Simulation summary

When gamma-Nb5Si3 is calculated with r2SCAN+rVV10, the density of states within about 0.4 eV of the Fermi energy is 0.652 states/eV per atom. We ran AM05 on a (100)-oriented tetragonal Ga4NPAs2 surface (I-42m) (8.0 Å thin film) and found that its computed band gap is 0.00 eV. We ran MACE-MPA-0 (machine-learned potential) on Pd substituting for Pb in rock-salt PbSe (Fm-3m) (1 in 16) and found that its energy of substitution is 1.68 eV. When Si substituting for S in β-GaS (P63/mmc) (1 in 16) is calculated with TM (remark: doubtful: it includes the strain energy of another functional's geometry), the energy of substitution is 3.65 eV. When TlKS (Pnma) is calculated with SevenNet-l3i5 (machine-learned potential), the enthalpy of formation is -0.75 eV per atom. We ran DFT-PBEsol on the V_Ta^{0} defect (next to 7 Pt, 1 Rh and 4 Ta) in orthorhombic Ta6RhPt5 (Immm) (36-atom supercell, elemental reference states) and found that its formation energy is 2.52 eV. We ran DFT-PBEsol on monoclinic Al3GaSi2O10 (Cm) and found that its enthalpy of formation is -2.74 eV per atom. When an atomically thin sheet of ZrNbSe4 is calculated with vdW-DF3-opt2, the WF is 5.25 eV. When monoclinic Pb4Ge2TeSe5 (C2/m) is calculated with PET-OMAD-S (machine-learned potential), the enthalpy of formation is -0.38 eV per atom. When a neutral Au vacancy (next to 8 Au, 1 Hf and 3 In) in HfAu6In (C2/m) (32-atom cell, from the pure elements) is calculated with DFT-PBEsol, the formation energy is 0.43 eV. When Ge2Sb4Se3Te5 (R3m) is calculated with LDA+SOC (remark: doubtful: it includes the strain energy of another functional's geometry), the enthalpy of formation is -0.09 eV per atom. When tetragonal Cs2NbSBr5 (I4mm) is calculated with optB86b-vdW, the computed largest gap near E_F is 1.250 eV and the computed energy gap between occupied and unoccupied states is 1.250 eV.